{"formula": "ScGe", "sg": "P21/m", "xc": "SOGGA", "average volume per atom [Å³ per atom]": 18.5}